First-principles data

Formula  Case  Functional  Remark  Average defect-induced change in the initial-state O 1s binding energy of the same atoms [eV]
amorphous InGaZnO4  11 O atoms (those within 4 Å of the defect) at an O vacancy (charge +2; the missing O was bonded to 3 In and 1 Zn; nearest metals In at 2.1 Å, Zn at 2.2 Å, In at 2.4 Å, In at 2.9 Å and Ga at 3.0 Å)  r2SCAN meta-GGA  not checked against measurements; a learned potential made the glass; without the cell's charged background, about 0.2 eV higher per unit of positive charge  0.20